{"formula": "ordered Si0.875Ge0.125", "sg": "R3", "xc": "Tersoff (force field)", "energy of mixing from Ge and Si in the R-3 structure [meV/atom]": -2.563}
{"formula": "ordered Si0.125Ge0.875", "sg": "R3", "xc": "AM05", "remark": "doubtful: it includes the strain energy of another functional's geometry", "energy of mixing from Ge and Si in the R-3 structure [meV/atom]": 7.640}
{"formula": "SiGe", "sg": "P1", "xc": "LAK", "remark": "doubtful: it includes the strain energy of another functional's geometry", "energy of mixing from Ge and Si in the R-3 structure [meV/atom]": 37.20}